First-principles data

We ran r2SCAN+rVV10 on the etch step (*O)(*Si)(*SiH)SiF + HF(g) + H2O(g) → (*O)(*SiH)SiF2 + *SiH + H2O(g) (HF breaking the Si-Si back bond, with H2O as the proton's relay; O inserted in one of its back bonds) on (2×1)-reconstructed Si(100) surface with each dimer atom capped by a single H (simulation box with 1.18 nm² in-plane area) and found that its length of the new Si-F bond in the product is 1.59 Å and its length of the new Si-H bond in the product is 1.47 Å.

When the etch step (*O)2SiF(OH) + HF(g) + NH3(g) → (*O)2SiF2 + H2O(g) + NH3(g) (HF replacing OH, with NH3 as the proton's relay) on OH-covered amorphous SiO₂ (4.1 nm⁻²) (reactant-state bonds at one Si centre: r(Si–F) = 1.59 Å, r(Si–O) = 1.59/1.61/1.63 Å, cell area = 1.45 nm²) is calculated with r2SCAN+rVV10 (remark: one patch of a glass that a learned potential made; one site of one small amorphous model; the reference surface relaxed to a lower form; the surface is metastable, as it has a lower form), the length of the new Si-F bond in the product is 1.58 Å.